Calculated properties

Crystal & System & Theory & Remark & BDE(0 K) [eV] \\
\hline
the gas-phase dissociation AsMe2(NiPr2) → AsMe(NiPr2) + CH3 & - & PBE0-D3(BJ)//ωB97X-D3(BJ) & not checked against measurements & 2.55 \\
gas-phase dissociation Co(CO)2(NO)(py) → Co(CO)(NO)(py) + CO & py: pyridine & B2GP-PLYP-D3(BJ)//ωB97X-D3(BJ) & not checked against measurements & 1.84 \\
the gas-phase dissociation CoH(iPr-amd) → Co(iPr-amd) + H & iPr-amd: N,N'-diisopropylacetamidinato & PBE0-D3(BJ)//ωB97X-D3(BJ) & not checked against measurements & 3.07 \\
gas-phase homolytic dissociation of WCl₅(thf) into WCl₄(thf) and an Cl atom & thf: tetrahydrofuran & r2SCAN-D4//ωB97X-D3(BJ) & not checked against measurements & 3.03 \\
the gas-phase dissociation SbH2(NEt2) → SbH(NEt2) + H & - & ωB97M-V//ωB97X-D3(BJ) & not checked against measurements & 2.62 \\
gas-phase dissociation GeMe3(NiPr2) → GeMe2(NiPr2) + CH3 & - & r2SCAN-D4//ωB97X-D3(BJ) & not checked against measurements & 2.94 \\
the gas-phase dissociation Mo(acac)3 → Mo(acac)2 + acac & acac: acetylacetonato & r2SCAN-D4//ωB97X-D3(BJ) & not checked against measurements & 4.12 \\
the gas-phase dissociation Hf(OMe)4(py) → Hf(OMe)4 + pyridine & py: pyridine & ωB97M-V//ωB97X-D3(BJ) & not checked against measurements & 0.67 \\
isolated-molecule dissociation Pt(NH₂)(acac) → Pt(NH₂) + acac & acac: acetylacetonato & ωB97M-V//ωB97X-D3(BJ) & not checked against measurements & 3.50 \\
gas-phase dissociation PtCl2(cod) → PtCl(cod) + Cl & cod: 1,5-cyclooctadiene & B2GP-PLYP-D3(BJ)//ωB97X-D3(BJ) & not checked against measurements & 3.71 \\
the gas-phase dissociation HfCp(OMe) → Hf(OMe) + Cp & - & CCSD(T)//ωB97X-D3(BJ) & not checked against measurements & 4.28 \\
the gas-phase dissociation WClBr4 → WClBr3 + Br & - & CCSD(T)//ωB97X-D3(BJ) & not checked against measurements; some of this molecule's thresholds have a large triples correction & 2.02 \\
the gas-phase dissociation ScCl2(NEt2) → ScCl2 + NEt2 & - & ωB97M-V//ωB97X-D3(BJ) & not checked against measurements; unsure, as CCSD(T) disagrees & 3.81 \\
gas-phase dissociation SiCl₃(hfac) → SiCl₃ + hfac & hfac: hexafluoroacetylacetonato & B2GP-PLYP-D3(BJ)//ωB97X-D3(BJ) & not checked against measurements & 4.36 \\
the gas-phase dissociation Zr(vinyl)(NMe2)3 → Zr(NMe2)3 + C2H3 & - & PBE0-D3(BJ)//ωB97X-D3(BJ) & not checked against measurements & 3.45 \\
the gas-phase dissociation AlF3(py) → AlF3 + pyridine & py: pyridine & CCSD(T)//ωB97X-D3(BJ) & not checked against measurements & 1.84 \\
gas-phase dissociation Mg(EtCp)F → MgF + EtCp & - & PBE0-D3(BJ)//ωB97X-D3(BJ) & not checked against measurements & 3.33 \\
gas-phase dissociation Co(CO)(NO)(NMe3) → Co(NO)(NMe3) + CO & - & PBE0-D3(BJ)//ωB97X-D3(BJ) & not checked against measurements & 1.50 \\
gas-phase dissociation ScH(NMe2)2 → ScH(NMe2) + NMe2 & - & ωB97M-V//ωB97X-D3(BJ) & not checked against measurements & 3.83 \\
gas-phase dissociation As(NEtMe)2(OH) → As(NEtMe)2 + OH & - & PBE0-D3(BJ)//ωB97X-D3(BJ) & not checked against measurements & 3.53 \\
cleavage of the HfF₄–AsH₃ bond in gas-phase HfF₄(AsH₃) & - & CCSD(T)//ωB97X-D3(BJ) & not checked against measurements & 0.30 \\
the gas-phase dissociation BMe2Ph → BMe2 + Ph & - & r2SCAN-D4//ωB97X-D3(BJ) & not checked against measurements & 4.60 \\
gas-phase dissociation Co(CO)2(NO)(SMe2) → Co(CO)(NO)(SMe2) + CO & - & ωB97M-V//ωB97X-D3(BJ) & not checked against measurements; spin-contaminated & 1.10 \\
cleavage of the Mn(SiH₃)(CO)₄–CO bond in gas-phase Mn(SiH₃)(CO)₅ & - & r2SCAN-D4//ωB97X-D3(BJ) & not checked against measurements & 2.09 \\